crystal & space group & case & functional & result \\
\hline
AgAl & P$\bar{3}$m1 & (2+2) SL & DFT (PBEsol) & DOS within ~0.4 eV of E$_F$ 0.292 states/eV per atom; G$_H$ 26.42 GPa; Young's modulus (Voigt–Reuss–Hill average) 72.90 GPa; Poisson's ratio ν$_H$ in the Hill approximation 0.380; polycrystalline P-wave velocity 4.456 km s⁻¹; transverse elastic wave velocity in the polycrystal 1.964 km s⁻¹ \\
A15 Mo$_3$Sn & - & - & TPSS & DOS within ~0.4 eV of E$_F$ 0.580 states/eV per atom \\